compound, space group, case, functional, remark, result
"thermal ALD of RuAl on Al/Ru-terminated RuAl(110) from Ru(acac)2(CO)2, then Al(CH3CH(CH2)CH3)3", -, "doses: 10 Pa for 2 s then 100 Pa for 10 s, with 5 s purges, acac: acetylacetonate", a mean-field microkinetic model on rev-vdW-DF2 (worse than guessing on published processes), "this model missed its lab check; the model has no sink for the precursor's carbon, so any that stays limits growth; no growth of RuAl, with solid C favoured; that may be false, as this functional puts deposition too far uphill; not yet steady", net Al growth per cycle (400 °C) 0.30 atoms/nm²; net Ru growth per cycle (400 °C) 0.00 atoms/nm²
"fluorinated monoclinic HfO2(001), with 7.6 bridging F per nm²", -, "surface Hf atom (bonded to 4 O and 2 F, and to Cl of the adsorbate; 1.0 Å below the adsorbate-free surface's top heavy atom; Hf-O 1.93 to 2.24 Å, Hf-F 2.09 to 2.12 Å, Hf-adsorbate Cl 2.97 Å) beside intact adsorbed AlCl3, coverage 0.95 per nm²", r²SCAN ΔSCF on r²SCAN+rVV10 geometries, "its lab check passed, but had no case like this; one of several forms of this termination; the surface is metastable, as it has a lower form; less sure for a transition metal in a compound", core-level Hf 4f7/2 binding-energy shift (relative to the substrate's own line) 0.18 eV; initial-state part of the Hf 4f7/2 shift (relative to the substrate's own line) -0.07 eV; final-state (screening) part of the Hf 4f7/2 shift (relative to the substrate's own line) 0.25 eV
"SiH2Cl2 adsorbed on GaN(10-10), with one NH2 on each top Ga and one H on each top N", -, "coverage 1.01 per nm², intact", rev-vdW-DF2//r²SCAN+rVV10, not checked against measurements, adsorption energy (negative if bound) -1.06 eV
amorphous In-Ga mixed oxide with a molar In-to-Ga ratio of 3:1, -, "O atom (bonded to 2 In and 1 Ga at 1.85 to 2.25 Å), non-defective cell, melt-quench realization 8", r²SCAN with semicore states, such values missed their lab check; a learned potential made the glass, quadrupole coupling C_Q of ¹⁷O -3.02 MHz
zinc-blende Si₀.₅Ge₀.₅, -, "Ga–H complex (Ga_Si–Hᵢ), an ordered alloy, charge -1, spin 1/2, about Cs symmetry, nucleus: Ge with 1 H at 1.72 Å, 2 Si at 2.36 Å and 1 Ga at 2.40 Å, 3.29 Å from the atom with the most spin", HSE06 hybrid DFT, this charge is never the stable one; probably depends on the cell's size, net spin on the atom (in its Voronoi cell) 0.134 electrons; net s spin on the atom (in its PAW sphere) 0.010 electrons; net p spin on the atom (in its PAW sphere) 0.086 electrons
iridium silicide (IrSi), "Pnma, no. 62", "Rh-for-Ir substitution, element-rich limits at μ_i = μ_i(pure element) or where a vacancy formation energy reaches zero, other compounds neglected", PBEsol on r²SCAN geometries, not checked against measurements, "solution energy (Ir-rich, Rh from bulk Rh) -0.37 eV; solution energy (Si-rich, Rh from bulk Rh) -1.83 eV"
monolayer MgCl₂ on monolayer HfS₂ in antiparallel AbC AcB stacking, -, "stacking notation starts at the bottom, capitals mark anions, common in-plane lattice imposed on the layers", rev-vdW-DF2, not checked against measurements, interlayer spacing between the facing atomic planes 3.062 Å; electrostatic potential step (vacuum above minus below) 92.0 mV; interlayer shear mode of rigid layers 18.4 cm-1; interlayer breathing mode of rigid layers 38.7 cm-1
"bare CoSi2(111), ending in a Si-Co-Si trilayer", -, "ordered monolayer of the thiol C8H18S (R-SH → RS* + ½ H2, R = octyl), surface density 3.28 molecules per nm², 2 in each cell", rev-vdW-DF2, this kind of calculation missed its lab check, "monolayer thickness (from the uncoated surface's top atom to the molecules', not counting H) 7.6 Å"
Mo(acac)3* ⟶ Mo(acac)2* + acac* over Mo(110) at a precoverage of 8.0 CO nm⁻², -, "1.75 nm² cell, acac: acetylacetonate", optB88-vdW//rev-vdW-DF2, the same calculation in rev-vdW-DF2 missed its lab check on clean surfaces' barriers; a lower path may have been missed, activation barrier from the adsorbed reactant 0.54 eV
"HBr/Cu(110), clean surface", -, "coverage 0.93 per nm², reacted: split into Br (on Cu) and H (on Cu), 1 Br-H bond opened", vdW-DF2, the same calculation in r2SCAN+rVV10 missed its lab check, reactive adsorption energy from the gas (negative if exothermic) -1.48 eV
low-cristobalite SiO₂ (101) facet terminated by single silanols at 4.9/nm², -, "Ge atom (in C8H24GeO2SbSi2; bonded to 2 O and Sb, and to O of the surface) of the adsorbed product of the step O-Ge(OMe)3* + Sb(SiMe3)3 → O-Ge(OMe)2(Sb(SiMe3)2)* + SiMe3(OMe) (earlier: Ge(OMe)4 binds at O-H and loses OMe as MeOH), adsorbed at an areal density of 0.61/nm²", r²SCAN on r²SCAN+rVV10 geometries, the product may have lower forms, Bader charge of Ge (ground state) 1.70 e
amorphous In-Ga mixed oxide with a molar In-to-Ga ratio of 2:1, -, "In atom (bonded to 5 O; to 6 O without the defect; 2.34 Å from the defect) at an O vacancy holding one H (charge -1; as H on metal; the missing O was bonded to 4 In; nearest metals In at 2.1 Å, In at 2.2 Å, In at 2.3 Å, In at 2.4 Å and Ga at 2.7 Å)", LAK on r²SCAN geometries, "such values missed their lab check, which had only other elements; a learned potential made the glass; it may ionize in a larger cell; metals trap two of the electrons, and in HSE06 such forms are almost never as stable as charge +1", quadrupole coupling C_Q of ¹¹⁵In -222 MHz
complex of one oxygen vacancy and 2 fluorine atoms near the interface of amorphous Al₂O₃ on single-layer WSe₂, -, "a-Al₂O₃ side of interface 1, d = 1.7 Å", r²SCAN+rVV10, one site in one model; not checked against measurements, binding energy (positive if bound) relative to 2 separate atoms of interstitial F 4.1 Å into the amorphous Al2O3 (Fermi level at the VBM of monolayer WSe2) 5.58 eV; binding energy (positive if bound) relative to 2 separate atoms of interstitial F 4.1 Å into the amorphous Al2O3 (Fermi level at mid-gap of monolayer WSe2) 4.17 eV; binding energy (positive if bound) relative to 2 separate atoms of interstitial F 4.1 Å into the amorphous Al2O3 (Fermi level at the CBM of monolayer WSe2) 2.76 eV
Ge-Ge bond oxidation of Ge(OH)₃-GeH₃ (germanium cluster model) by H₂O₂ with HCl in aqueous solution, -, "3 more explicit waters, c(etchant) = 1 mol/L, etchant preassembled, oxidation in multiple steps", PBE0-D3(BJ)/SMD//B3LYP-D4, this method missed its lab check; the change with temperature is unreliable; a lower path may exist; ωB97M-V's barriers for Ge and SiGe are far above those from measured etch rates, "log10 of the Eyring rate per bond in s⁻¹ (80 °C, 1 mol/L of preassociated etchant) -5.2"
tantalum silicide (TaSi₂), "P6₂22, no. 180", "C40 phase, under uniaxial tensile stress along [21̄1̄0]", r2SCAN meta-GGA, -, true tensile stress (at 1% tensile strain) 3.44 GPa; true tensile stress (at 2.5% tensile strain) 8.13 GPa; true tensile stress (at 5% tensile strain) 14.8 GPa; true tensile stress (at 7.5% tensile strain) 20.2 GPa; true tensile stress (at 10% tensile strain) 24.3 GPa; true tensile stress (at 12.5% tensile strain) 27.2 GPa
Ir, "Fm3̄m, no. 225", "interstitial-substitutional C-F pair, with F replacing Ir and displaced from the ideal lattice site,, 108-site cell, pair separation 4.77 Å, no common host neighbours, C with 6 and F with 3 Ir neighbours", r2SCAN meta-GGA, -, change in the relaxation volume on pairing -0.4 Å³; largest displacement of a host atom 0.20 Å; Bader charge of C -0.60 e; shortest C-Ir distance 2.03 Å; Bader charge of F -0.65 e; shortest F-Ir distance 2.27 Å
N on O's site with added H near the interface of amorphous HfO2 on amorphous InGaZn4O7, -, 6.7 Å into the amorphous InGaZn4O7 from interface 1, r2SCAN meta-GGA, one site in one model; the glass itself may hold the carrier; the passivant doesn't stay bonded at the defect; includes a wider rearrangement of the stack; an unsure charge correction; its depth differs with its charge; the same calculation in HSE06 missed its lab check, transition level above valence band of amorphous InGaZn4O7 (+6/0) 0.86 eV
α-Al2O3, R-3c, "interstitial Fe, charge +2", r2SCAN meta-GGA, such values missed their lab check; the ground state's spin is unsure, initial-state O 1s binding-energy shift from the perfect crystal (mean over 6 atoms 2.0 Å from the defect's centre) 1.65 eV; initial-state O 1s binding-energy shift from the perfect crystal (one atom 3.3 Å from the defect's centre) 0.80 eV
zinc selenide (ZnSe), "F4̄3m, no. 216", "tensile loading in the [111] direction, uniaxial stress state", r2SCAN meta-GGA, -, volume change (at 1% tensile strain) 0.5 %; volume change (at 2.5% tensile strain) 1.4 %; volume change (at 5% tensile strain) 2.8 %; volume change (at 7.5% tensile strain) 4.3 %; volume change (at 10% tensile strain) 6.1 %; volume change (at 12.5% tensile strain) 8.1 %
a Ge vacancy near the interface of SiO2 on relaxed Si0.25Ge0.75(001), -, "9.0 Å into the Si0.25Ge0.75 from interface 2, at a site bonded to 3 Ge + 1 Si", HSE06 hybrid DFT, one site in one model; one charge is only metastable; a nearby site is lower; a lower state of another sort isn't counted; not converged with the cell's size; this method missed its lab check, vertical level above valence band of Si0.25Ge0.75 (charge +1 to 0) -0.04 eV; relaxation energy after the vertical transition (charge +1 to 0) 0.15 eV; vertical level above valence band of Si0.25Ge0.75 (charge 0 to +1) -0.38 eV; relaxation energy after the vertical transition (charge 0 to +1) 0.20 eV; mass-weighted displacement ΔQ between the charge states (+1/0) 6.3 amu^½ Å
gallium arsenide (GaAs), "F4̄3m, no. 216", "Zn interstitial at the As core of the perfect 60° dislocation, Burgers vector 1/2⟨110⟩, line along ⟨110⟩, glide plane (111), core structure: glide set, with a 5/7 ring and a single period, one defect per 16.0 Å of line", HSE06 on r²SCAN geometries, "the same calculation in r2SCAN missed its lab check in Si; the core shifts or is rebuilt, so it depends on the defects' spacing", "binding energy to the dislocation (positive if they attract, Fermi level 0.17 eV above the valence band) 1.69 eV; binding energy to the dislocation (positive if they attract, Fermi level 1.08 eV above the valence band) 2.19 eV"
reaction Al(CH3CH(CH2)CH3)2(CH3)* → Al(CH3CH(CH2)CH3)2* + CH3* on Al-terminated D023-ZrAl3(110), -, -, optB88-vdW//rev-vdW-DF2, this method puts whole depositions too far uphill, reaction energy (each species adsorbed separately) -0.10 eV
the reaction AlH3Cl* → AlH2Cl* + H* on Al-terminated NiAl(100), -, -, RPBE//rev-vdW-DF2, -, activation barrier from the adsorbed reactant 0.46 eV
cubic Y₂O₃, -, "Ca–N complex (Ca_Y–N_O), charge +2, spin 1, on the Y site with 6 O at a mean 2.28 Å, about C1 symmetry, nucleus: O with 4 Y at 2.28 to 2.31 Å, 2.89 Å from the atom with the most spin", PBEsol on HSE06 geometries, -, isotropic ¹⁷O hyperfine coupling a -2.09 MHz; axial ¹⁷O hyperfine coupling b (A∥ = a + 2b) -2.94 MHz; quadrupole coupling eQVzz/h of ¹⁷O 1.01 MHz; net spin on the atom (in its Voronoi cell) 0.035 electrons